First-principles data

1. Y5GaAl2Si7 (P-6m2): r²SCAN with the coupling to phonons electronic specific heat coefficient γ calculated with r2SCAN 26.18 mJ/(mol K²)
2. La$_2$PBr$_2$ (P$\bar{3}$m1): r²SCAN with the coupling to phonons electronic specific heat coefficient γ calculated with r2SCAN 5.03 mJ/(mol K²)
3. Y$_2$ON (R$\bar{3}$m): r²SCAN with the coupling to phonons electronic specific heat coefficient γ calculated with r2SCAN 3.29 mJ/(mol K²)
4. SmRh3B2 (P6/mmm): r²SCAN with the coupling to phonons electronic specific heat coefficient γ calculated with r2SCAN 8.75 mJ/(mol K²)
5. CuBe4 (P-3m1): r²SCAN with the coupling to phonons electronic specific heat coefficient γ calculated with r2SCAN 2.64 mJ/(mol K²)
6. BaSr (Pm-3m): r²SCAN with the coupling to phonons electronic specific heat coefficient γ calculated with r2SCAN 7.12 mJ/(mol K²)
7. Th$_2$PdC$_2$ (I4/mmm): r²SCAN with the coupling to phonons electronic specific heat coefficient γ calculated with r2SCAN 2.99 mJ/(mol K²)
8. LiCa$_2$Si$_2$ (P4/mbm): r²SCAN with the coupling to phonons electronic specific heat coefficient γ calculated with r2SCAN 3.67 mJ/(mol K²)